Computed values

baddeleyite (ZrO2), substitutional vanadium on the Zr site, 1 in 8 | DFT (PBEsol) (remark: doubtful: differences from other cells or methods may come from unequal k-meshes, smearings or other settings) | largest spin moment on one atom: 0.771 μB
Cd12Zn4S4AsSe11 in P3m1 | r2SCAN meta-GGA (remark: doubtful: the moment doesn't fit the electron count, so bands are partly filled on this k-mesh) | largest spin moment on one atom: 0.264 μB
BaRhTeO6 in P312, (11-20) surface, 10.5 Å film | WC | largest spin moment on one atom: 0.001 μB
VZr2C(11-20) in P6_3/mmc, 8.0 Å film | r2SCAN meta-GGA (remark: doubtful: the cells may differ in a second way, such as a distortion that only some of them made, so their differences needn't come from the stated change) | largest spin moment on one atom: 2.206 μB